Computed values

| Formula | System | Theory | Remark | Result |
|---|---|---|---|---|
| In2O3 (Ia-3) with Nb on 3.12% of the In sites (9.5×10²⁰ cm⁻³) | periodic array of neutral dopants, site beside 6 O, at the undoped r2SCAN lattice, site symmetry 2, no spin-orbit coupling | HSE06 on r²SCAN geometries | not checked against measurements; another form is close in energy, and other methods may prefer it | ε<sub>F</sub> − ε<sub>c</sub> 1.639 eV |
| cubic BN (F-43m) with O at 3.12% of the N positions and a dopant density of 2.7 × 10²¹ /cm³ | without spin-orbit coupling, periodic arrangement of neutral dopant atoms, undoped bulk r2SCAN cell dimensions | LAK on r²SCAN geometries | not checked against measurements | E<sub>F</sub> − E<sub>CBM</sub> of the pure host at equal electron concentration with a homogeneous compensating background charge 0.725 eV |
| Cl-substituted α-Ga<sub>2</sub>O<sub>3</sub> (R-3c) ([Cl] = 1.3×10²¹ cm⁻³, 2.08% of O sites) | without spin-orbit coupling, periodic arrangement of neutral dopant atoms, undoped bulk r2SCAN cell dimensions | LAK on r²SCAN geometries | not checked against measurements | E<sub>F</sub> − E<sub>C</sub> (rigid-band approximation, undoped host at the same electron concentration) 1.258 eV; g(E<sub>F</sub>) of the undoped host in the rigid-band model at equal electron concentration 2e+21 per eV per cm³ |
| wurtzite-structure CdSe (P6₃mc) with an Cl concentration of 1.1×10²¹ cm⁻³, i.e. 6.25% of the Se replaced | periodically repeated neutral impurity, at the pure host's r2SCAN+rVV10 lattice constants, SOC not included | r2SCAN | not checked against measurements | E<sub>F</sub> − E<sub>C</sub> (rigid-band approximation, undoped host at the same electron concentration) 1.498 eV; g(E<sub>F</sub>) of the undoped host in the rigid-band model at equal electron concentration 2.2e+21 per eV per cm³ |
| MgZnO2 (Pmc21) with Ce on 12.5% of the Mg sites (2.6×10²¹ cm⁻³) | ordered alloy, periodic array of neutral dopants, at the undoped r2SCAN lattice, no spin-orbit coupling | r2SCAN | not checked against measurements | E<sub>F</sub> − E<sub>CBM</sub> of the pure host at equal electron concentration with a homogeneous compensating background charge 1.576 eV |
| bulk GaP (F-43m) in which Si substitutes for 6.25% of the Ga (N_Si = 1.5×10²¹ cm⁻³) | without spin-orbit coupling, periodic arrangement of neutral dopant atoms, undoped bulk r2SCAN cell dimensions | HSE06 on r²SCAN geometries | not checked against measurements; the sampled k-points may miss some valleys | E<sub>F</sub> − E<sub>CBM</sub> of the pure host at equal electron concentration with a homogeneous compensating background charge 0.354 eV |
| InGaZnO<sub>4</sub> (space group R3m) with 6.25% B substitution on the Zn sublattice (7.7×10²⁰ cm⁻³) | non-SOC calculation, crystal with distinct Ga and Zn layers, ordered array of charge-neutral dopants, local symmetry C<sub>s</sub>, undoped lattice constants from r2SCAN | LAK on r²SCAN geometries | not checked against measurements; another form is close in energy, and other methods may prefer it | E<sub>F</sub> − E<sub>C</sub> (rigid-band approximation, undoped host at the same electron concentration) 0.971 eV; g(E<sub>F</sub>) of the undoped host in the rigid-band model at equal electron concentration 1.5e+21 per eV per cm³ |
| InAlP2 (P-4m2) with S on 3.12% of the P sites (6.8×10²⁰ cm⁻³) | ordered alloy, periodic array of neutral dopants, at the undoped r2SCAN lattice, no spin-orbit coupling | r2SCAN | not checked against measurements | E<sub>F</sub> − E<sub>C</sub> (rigid-band approximation, undoped host at the same electron concentration) 0.264 eV; g(E<sub>F</sub>) of the undoped host in the rigid-band model at equal electron concentration 4.8e+21 per eV per cm³ |
| Sb-doped MgZnO<sub>2</sub> (Pmc2₁) with 3.12% of the Zn sites replaced by Sb (6.6×10²⁰ cm⁻³) | chemically ordered alloy, supercell of neutral dopants, lattice constants from undoped r2SCAN, m dopant site, SOC not included | LAK on r²SCAN geometries | not checked against measurements; another form is close in energy, and other methods may prefer it | ε<sub>F</sub> − ε<sub>c</sub> 0.576 eV |
| fluorine-doped TiO<sub>2</sub> in the anatase (I41/amd) structure (F on 0.781% of O sites, 4.6×10²⁰ F atoms per cm³) | without spin-orbit coupling, periodic arrangement of neutral dopant atoms, undoped bulk r2SCAN cell dimensions | TASK on r²SCAN geometries | not checked against measurements | E<sub>F</sub> − E<sub>CBM</sub> of the pure host at equal electron concentration with a homogeneous compensating background charge 0.201 eV |
| iodine-doped 2H-WS<sub>2</sub> (P63/mmc) at a doping concentration of 2.3×10²¹ cm⁻³ (6.25% of S sites) | bulk layered compound, periodic impurities in the neutral charge state, lattice vectors from r2SCAN+rVV10 before doping, SOC off | TASK on r²SCAN+rVV10 geometries | not checked against measurements; the sampled k-points may miss some valleys | E<sub>F</sub> − E<sub>CBM</sub> of the pure host at equal electron concentration with a homogeneous compensating background charge 0.220 eV |
| Zn<sub>2</sub>SnO<sub>4</sub> (P<sub>4122</sub>) with Ta at 3.1×10²¹ cm⁻³ on 25% of Sn sites | without spin-orbit coupling, periodic arrangement of neutral dopant atoms, undoped bulk r2SCAN cell dimensions | HSE06 on r²SCAN geometries | not checked against measurements; the Fermi level is uncertain | ε<sub>F</sub> − ε<sub>c</sub> 1.809 eV |
| Zn<sub>2</sub>SnO<sub>4</sub> (P<sub>4122</sub>) with Ta at 1.5×10²¹ cm⁻³ on 12.5% of Sn sites | without spin-orbit coupling, periodic arrangement of neutral dopant atoms, undoped bulk r2SCAN cell dimensions | TASK on r²SCAN geometries | not checked against measurements | E<sub>F</sub> − E<sub>C</sub> (rigid-band approximation, undoped host at the same electron concentration) 1.286 eV; g(E<sub>F</sub>) of the undoped host in the rigid-band model at equal electron concentration 2.3e+21 per eV per cm³ |
| Si-doped MgZnO<sub>2</sub> (Pmc2₁) with 3.12% of the Zn sites replaced by Si (6.6×10²⁰ cm⁻³) | neutral dopants arranged periodically in an ordered alloy, fixed undoped r2SCAN cell, without spin-orbit interaction | LAK on r²SCAN geometries | not checked against measurements | E<sub>F</sub> − E<sub>CBM</sub> of the pure host at equal electron concentration with a homogeneous compensating background charge 1.087 eV |
| Si3Ge (P-4m2) with Bi on 1.56% of the Ge sites (1.9×10²⁰ cm⁻³) | ordered alloy, periodic array of neutral dopants, at the undoped r2SCAN lattice, no spin-orbit coupling | TASK on r²SCAN geometries | not checked against measurements | E<sub>F</sub> − E<sub>C</sub> (rigid-band approximation, undoped host at the same electron concentration) 0.267 eV; g(E<sub>F</sub>) of the undoped host in the rigid-band model at equal electron concentration 1.8e+21 per eV per cm³ |
| bulk ZnTe (F-43m) in which 3.12% of the tellurium sites are occupied by iodine (impurity density 5.6×10²⁰ cm⁻³) | periodically repeated neutral impurity, at the pure host's r2SCAN+rVV10 lattice constants, SOC not included | TASK on r²SCAN geometries | not checked against measurements | E<sub>F</sub> − E<sub>C</sub> (rigid-band approximation, undoped host at the same electron concentration) 0.473 eV; g(E<sub>F</sub>) of the undoped host in the rigid-band model at equal electron concentration 3.8e+21 per eV per cm³ |
| Pmc21 MgZnO<sub>2</sub> doped with 1.3×10^21 cm^-3 Si on Mg sites (6.25% substitution) | neutral dopants arranged periodically in an ordered alloy, fixed undoped r2SCAN cell, without spin-orbit interaction | HSE06 on r²SCAN geometries | not checked against measurements | ε<sub>F</sub> − ε<sub>c</sub> 1.625 eV |
| sulfur-doped P6₃mc InN with 2.78% substitution on the nitrogen sublattice (8.9×10²⁰ dopant atoms/cm³) | without spin-orbit coupling, periodic arrangement of neutral dopant atoms, undoped bulk r2SCAN cell dimensions | HSE06 on r²SCAN geometries | not checked against measurements | E<sub>F</sub> − E<sub>CBM</sub> of the pure host at equal electron concentration with a homogeneous compensating background charge 1.596 eV |
| bulk InSb (F-43m) in which 6.25% of the antimony sites are occupied by selenium (impurity density 9.0×10²⁰ cm⁻³) | periodically repeated neutral impurity, at the pure host's r2SCAN+rVV10 lattice constants, SOC not included | TASK on r²SCAN geometries | not checked against measurements | E<sub>F</sub> − E<sub>C</sub> (rigid-band approximation, undoped host at the same electron concentration) 1.122 eV; g(E<sub>F</sub>) of the undoped host in the rigid-band model at equal electron concentration 4.5e+21 per eV per cm³ |
| AlP (F-43m) with Sn on 3.12% of the Al sites (7.6×10²⁰ cm⁻³) | periodic array of neutral dopants, at the undoped r2SCAN lattice, no spin-orbit coupling | HSE06 on r²SCAN geometries | not checked against measurements | ε<sub>F</sub> − ε<sub>c</sub> 0.354 eV |
| bulk GaSb (F-43m) in which 3.12% of the antimony sites are occupied by tellurium (impurity density 5.5×10²⁰ cm⁻³) | periodically repeated neutral impurity, at the pure host's r2SCAN+rVV10 lattice constants, SOC not included | r2SCAN | not checked against measurements; the sampled k-points may miss some valleys | E<sub>F</sub> − E<sub>CBM</sub> of the pure host at equal electron concentration with a homogeneous compensating background charge 0.539 eV |
| P-4m2 Si<sub>3</sub>Ge with 1.9×10²⁰ Sb atoms/cm³ occupying 0.521% of the Si positions | ordered (non-random) alloy, ordered array of neutral dopants, site adjacent to 2 Si and 2 Ge atoms, undoped-host r2SCAN cell, site point group C2v, SOC off | r2SCAN | not checked against measurements; another form is close in energy, and other methods may prefer it | E<sub>F</sub> − E<sub>C</sub> (rigid-band approximation, undoped host at the same electron concentration) 0.226 eV; g(E<sub>F</sub>) of the undoped host in the rigid-band model at equal electron concentration 2.1e+21 per eV per cm³ |
| Si-substituted α-Ga<sub>2</sub>O<sub>3</sub> (R-3c) ([Si] = 2.6×10²¹ cm⁻³, 6.25% of Ga sites) | without spin-orbit coupling, periodic arrangement of neutral dopant atoms, undoped bulk r2SCAN cell dimensions | r2SCAN | not checked against measurements | ε<sub>F</sub> − ε<sub>c</sub> 1.774 eV |
| In2O3 (Ia-3) with Te on 3.12% of the In sites (9.5×10²⁰ cm⁻³) | periodic array of neutral dopants, site beside 6 O, at the undoped r2SCAN lattice, site symmetry 3, no spin-orbit coupling | TASK on r²SCAN geometries | not checked against measurements; another form is close in energy, and other methods may prefer it | E<sub>F</sub> − E<sub>CBM</sub> of the pure host at equal electron concentration with a homogeneous compensating background charge 1.119 eV |
| Sb-doped MgZnO<sub>2</sub> (Pmc2₁) with 3.12% of the Mg sites replaced by Sb (6.6×10²⁰ cm⁻³) | neutral dopants arranged periodically in an ordered alloy, fixed undoped r2SCAN cell, without spin-orbit interaction | TASK on r²SCAN geometries | not checked against measurements | E<sub>F</sub> − E<sub>C</sub> (rigid-band approximation, undoped host at the same electron concentration) 0.687 eV; g(E<sub>F</sub>) of the undoped host in the rigid-band model at equal electron concentration 1.6e+21 per eV per cm³ |
| Y-doped InGaZnO<sub>4</sub> (R3m, 11.1% of Zn sites substituted, 1.4×10²¹ cm⁻³) | crystal with separate Ga and Zn layers, neutral dopants in a periodic supercell, undoped r2SCAN lattice parameters, without SOC | r2SCAN | not checked against measurements | ε<sub>F</sub> − ε<sub>c</sub> 1.312 eV |
| Zn<sub>2</sub>SnO<sub>4</sub> (P<sub>4122</sub>) with Mo at 3.12% of the Zn positions and a dopant density of 7.7×10^20 cm^-3 | neutral impurity under periodic boundary conditions, site surrounded by 6 O, cell held at the undoped r2SCAN lattice, without spin-orbit coupling | LAK on r²SCAN geometries | not checked against measurements | E<sub>F</sub> − E<sub>CBM</sub> of the pure host at equal electron concentration with a homogeneous compensating background charge 0.947 eV |
| vanadium-doped P6₃mc ZnO with 1.39% substitution on the zinc sublattice (5.9×10²⁰ dopant atoms/cm³) | without spin-orbit coupling, periodic arrangement of neutral dopant atoms, undoped bulk r2SCAN cell dimensions | LAK on r²SCAN geometries | not checked against measurements | E<sub>F</sub> − E<sub>CBM</sub> of the pure host at equal electron concentration with a homogeneous compensating background charge 0.836 eV |
| bulk ZnSe (F-43m) in which 3.12% of the selenium sites are occupied by bromine (impurity density 6.9×10²⁰ cm⁻³) | without spin-orbit coupling, periodic arrangement of neutral dopant atoms, undoped bulk r2SCAN cell dimensions | LAK on r²SCAN geometries | not checked against measurements; the sampled k-points may miss some valleys | ε<sub>F</sub> − ε<sub>c</sub> 1.052 eV |
| heavily phosphorus-doped In<sub>2</sub>O<sub>3</sub> (Ia-3) with 6.25% indium-site substitution (1.9×10²¹ cm⁻³) | neutral dopant in a periodic supercell, site coordinated by 6 O, undoped r2SCAN lattice parameters, site symmetry 2, without SOC | LAK on r²SCAN geometries | not checked against measurements; the host is distorted throughout the cell; the Fermi level is uncertain | ε<sub>F</sub> − ε<sub>c</sub> 2.162 eV |
| cubic SrTiO3 (Pm-3m) with H on 1.23% of the O sites (6.2×10²⁰ cm⁻³) | periodic array of neutral dopants, at the undoped r2SCAN lattice, no spin-orbit coupling | r2SCAN | not checked against measurements | E<sub>F</sub> − E<sub>C</sub> (rigid-band approximation, undoped host at the same electron concentration) 0.112 eV; g(E<sub>F</sub>) of the undoped host in the rigid-band model at equal electron concentration 9.3e+21 per eV per cm³ |
| cubic SrTiO<sub>3</sub> (Pm-3m) with Ce at 6.25% of the Sr positions and a dopant density of 1.0 × 10²¹ /cm³ | without spin-orbit coupling, periodic arrangement of neutral dopant atoms, undoped bulk r2SCAN cell dimensions | r2SCAN | not checked against measurements; forms that distort the whole host were lower | ε<sub>F</sub> − ε<sub>c</sub> 0.156 eV |